Calculations on Al4Ni3Co [#123] (external pressure of 3 GPa) with LDA yield a mean density of states in a window of roughly ±0.2 eV centred on E_F of 0.457 states/eV per atom.

Calculations on PdNi2Sn [Fm-3m] with PBE yield a mean density of states in a window of roughly ±0.2 eV centred on E_F of 0.623 states/eV per atom and an average electron speed at the Fermi level of 5.443 10⁵ m/s.